Simulation summary

| compound | symmetry | case | functional | remark | result |
|---|---|---|---|---|---|
| Li6NBr3 | Ibca, no. 73 | Vac_{Br}, defect on 8d at 0.25, 0.23, 0, under the growth conditions where it forms most easily | r²SCAN with HSE06 band edges | - | defect formation enthalpy with the Fermi energy at midgap 0.12 eV |
| delta′-SrSiO3 | P21/c | Li on Sr's site, site 4e at 0.22 0.1 0.13 | r²SCAN with HSE06 band edges | further charges may be stable | unpaired electron number in the q = 0 state 1; unpaired electron number in the q = -1 state 0.00 |